Calculated properties

crystal & symmetry & functional & calculated energy gap [eV] & experimental value \\
\hline
SrPt2 & Fd-3m & DFT-r2SCAN & 0.00 & band gap = 0 eV (C15, a metal, no gap) \\